{"formula": "magnesium thallium tin arsenide (Mg2TlSn2As5)", "sg": "P-4", "case": "(100) face", "xc": "r2SCAN+rVV10", "surface energy [J m-2]": 0.80}
{"formula": "IrPt6CuSi4", "sg": "P-42m", "xc": "DFT-r2SCAN", "E_form [eV per atom]": -0.68}
{"formula": "La-Ru compound La2Ru", "sg": "I4/mmm", "case": "(118) face", "xc": "r2SCAN+rVV10", "surface energy [J m-2]": 0.57}
{"formula": "SrTaF7", "sg": "P21/m", "xc": "DFT-r2SCAN", "shear modulus [GPa]": 31, "Young modulus [GPa]": 80}
{"formula": "nickel telluride (Ni2Te)", "sg": "C2/m", "xc": "DFT-r2SCAN", "density [g/cm³]": 7.67, "cohesive energy [eV per atom]": 3.96, "D(EF) [per eV per atom]": 0.741}
{"formula": "2H-copper aluminum oxide", "sg": "P63/mmc", "xc": "DFT-HSE06", "calculated minimum vertical gap between the valence and conduction bands [eV]": 3.94}
{"formula": "manganese iron titanium oxide (MnFeTi2O6)", "sg": "P1", "xc": "r2SCAN+U", "B0 [GPa]": 180}
{"formula": "CuZn2ScO4", "sg": "P-3m1", "xc": "DFT-HSE06", "calculated VBM–CBM gap [eV]": 2.80}
{"formula": "lithium silver arsenide (Li2AgAs)", "sg": "Cmcm", "xc": "r2SCAN+rVV10", "B0 [GPa]": 41}
{"formula": "bismuth mercury fluoride (BiHgF8)", "sg": "P-1", "xc": "HSE06+D3", "net magnetic moment μ [Bohr magnetons per atom]": 0.00}
{"formula": "manganese arsenide (MnAs2)", "sg": "Pa-3", "xc": "DFT-r2SCAN", "largest local moment [μB]": 3.36, "μ0M [T]": 0.63, "abs((N_↑ − N_↓)/(N_↑ + N_↓)) at EF [%]": 72, "energy of the lowest non-ferromagnetic order relative to the ferromagnetic state [meV per magnetic atom]": 101}
{"formula": "cesium barium silicide (CsBa4Si5)", "sg": "Pmmn", "xc": "r2SCAN+rVV10", "remark": "the magnetic order is undecided", "largest local moment [μB]": 0.05, "μ0M [T]": 0.01, "abs((N_↑ − N_↓)/(N_↑ + N_↓)) at EF [%]": 5}
{"formula": "PtIrZrScSb2", "sg": "R3m", "xc": "DFT-HSE06", "mean atomic volume [Å^3/atom]": 21.0}
{"formula": "ZrCuCsSe2S", "sg": "Cmcm", "xc": "an optimally tuned hybrid (PBE-based)", "tuned short-range exact-exchange mixing parameter [%]": 29.9, "mean-square spread of the Wannier orbital chosen for optimal tuning [Å²]": 3.10}
{"formula": "tantalum rhenium nitride (Ta2ReN)", "sg": "R-3m", "xc": "DFT-r2SCAN", "E_form [eV per atom]": -0.61}
{"formula": "molybdenum gallium silicide (Mo3GaSi5)", "sg": "P2", "xc": "DFT-r2SCAN", "density [g/cm³]": 6.76, "formation energy with respect to competing phases [meV atom⁻¹]": 15, "cohesive energy [eV per atom]": 5.20, "D(EF) [per eV per atom]": 0.28}
{"formula": "TiTaN3", "sg": "R3c", "xc": "DFT-r2SCAN", "calculated VBM–CBM gap [eV]": 1.46}
{"formula": "CuHo3GeS7", "sg": "P63", "xc": "DFT-r2SCAN", "density [g/cm³]": 5.86, "formation energy with respect to competing phases [meV atom⁻¹]": -6}
{"formula": "ScNi2Sr2O4Cl2F", "sg": "Cmcm", "xc": "TASK", "calculated energy difference ΔEg between the smallest direct and fundamental band gaps in TASK [eV]": 0.12}
{"formula": "mercury beryllium sulfide (HgBeS2)", "sg": "I-42d", "xc": "r2SCAN+rVV10", "shear modulus [GPa]": 34, "Young modulus [GPa]": 90}
{"formula": "cinnabar-type mercury selenide", "xc": "HSE06+D3", "E_form [eV per atom]": -0.28, "lab value": "HgSe (F-43m): formation enthalpy -43.3 kJ/mol, or -0.224 eV/atom"}
{"formula": "NaBiCu23As7S32", "sg": "P-42m", "xc": "HSEsol", "mean atomic volume [Å^3/atom]": 18.2}
{"formula": "BeCu2SiSe2S2", "sg": "C2", "xc": "DFT-HSE06", "calculated VBM–CBM gap [eV]": 2.79}
{"formula": "Ni-Pd compound NiPd3", "sg": "P4/nmm", "case": "(001) face", "xc": "DFT-r2SCAN", "surface energy [J m-2]": 1.76}